{"formula": "monoclinic Zn2TeS", "sg": "Cm", "xc": "r²SCAN", "magnetic moment [μB/atom]": 0.0}
{"formula": "trigonal CaMg2B14C6N8", "sg": "P-3", "xc": "r²SCAN", "magnetic moment [μB/atom]": 0.0}
{"formula": "trigonal Tl4Au6Se5", "sg": "P31m", "xc": "r2SCAN+rVV10", "magnetic moment [μB/atom]": 0.0}
{"formula": "orthorhombic BaAu", "sg": "Cmcm", "xc": "r²SCAN", "magnetic moment [μB/atom]": 0.0}
{"formula": "monoclinic Ba2TaAs3", "sg": "C2/c", "xc": "r2SCAN+rVV10", "magnetic moment [μB/atom]": 0.0}
{"formula": "cubic K3W4O12", "sg": "Im-3m", "xc": "r²SCAN", "magnetic moment [μB/atom]": 0.0}
{"formula": "rhombohedral Sr3Pt2Sb2I", "sg": "R-3m", "xc": "r2SCAN+rVV10", "magnetic moment [μB/atom]": 0.0}
{"formula": "monoclinic Tl2Ti5O11", "sg": "P21/m", "xc": "r2SCAN+U+rVV10", "magnetic moment [μB/atom]": 0.0}
{"formula": "monoclinic Cu2SiO3", "sg": "C2/c", "xc": "r²SCAN", "magnetic moment [μB/atom]": 0.0}
{"formula": "monoclinic Th2As3S", "sg": "P21/m", "xc": "r²SCAN", "magnetic moment [μB/atom]": 0.0}
{"formula": "tetragonal Zn4SnP2S3", "sg": "I-4m2", "xc": "HSEsol", "magnetic moment [μB/atom]": 0.0}
{"formula": "LuAgS2", "sg": "R-3m", "xc": "r²SCAN", "magnetic moment [μB/atom]": 0.0}
{"formula": "trigonal Cu3Be8Si", "sg": "P3m1", "xc": "r²SCAN", "magnetic moment [μB/atom]": 0.0}
{"formula": "monoclinic Sr2CoTaO6", "sg": "Cm", "xc": "r²SCAN", "magnetic moment [μB/atom]": 0.0}
{"formula": "rhombohedral Sn4SbTe2", "sg": "R-3m", "xc": "PBEsol", "magnetic moment [μB/atom]": 0.0}
{"formula": "orthorhombic CaLaAg3", "sg": "Cmcm", "xc": "r²SCAN", "magnetic moment [μB/atom]": 0.0}
{"formula": "orthorhombic Ba3ScTi2O9", "sg": "Cmcm", "xc": "r2SCAN+U", "magnetic moment [μB/atom]": 0.0}
{"formula": "monoclinic Mg3Sc6Hf2Te16", "sg": "C2/m", "xc": "r2SCAN+rVV10", "magnetic moment [μB/atom]": 0.0}
{"formula": "monoclinic BaAg2SiSeS3", "sg": "Cm", "xc": "r2SCAN+rVV10", "magnetic moment [μB/atom]": 0.0}
{"formula": "Pt9ZnAl17", "sg": "I-4m2", "xc": "r²SCAN", "magnetic moment [μB/atom]": 0.0}
{"formula": "tetragonal NiPdAl2Si2", "sg": "P-4m2", "xc": "r²SCAN", "magnetic moment [μB/atom]": 0.0}
{"formula": "ScInSe3", "sg": "Cmc21", "xc": "r2SCAN+rVV10", "magnetic moment [μB/atom]": 0.0}
{"formula": "Heusler Cu2HfAl", "sg": "Fm-3m", "xc": "r²SCAN", "magnetic moment [μB/atom]": 0.0}
{"formula": "triclinic CaMgMo6S8", "sg": "P1", "xc": "r²SCAN", "magnetic moment [μB/atom]": 0.0}